Crystal; Space group; Theory; Remark; Magnetization M [μB per atom]
orthorhombic calcium magnesium silicide (CaMgSi); Pnma, No. 62; r2SCAN+rVV10; -; 0.00
orthorhombic zirconium nickel germanide (ZrNiGe); Pnma, No. 62; r2SCAN; -; 0.00
tetragonal TaAu₄ intermetallic; I4/mmm, No. 139; r2SCAN; -; 0.00
hexagonal potassium gadolinium zinc germanide (KGdZn₂Ge₂); P6₃/mmc, No. 194; r2SCAN; the magnetic order is undecided; 0.00
Sc2SnSb; Cmcm; optB86b-vdW; -; 0.00
monoclinic K₃Ca₂SbO₆; C2/m, No. 12; r2SCAN; -; 0.00
Ag2B2Te3S; C2; HSE06; -; 0.00
orthorhombic holmium aluminum sulfide (Ho₄AlS₂); Cmcm, No. 63; r2SCAN+rVV10; 4f moments left out; 0.00
Cu2CdSiSe4; Pmn21; HSE06; -; 0.00
triclinic (CH₆N₃)(C₃H₂O₅N₅)·H₂O; P-1, No. 2; r2SCAN+rVV10; -; 0.00
orthorhombic scandium osmium oxide (Sc₃OsO); Cmcm, No. 63; r2SCAN; -; 0.00
orthorhombic V₂RuPt intermetallic; Cmmm, No. 65; PBEsol; -; 0.00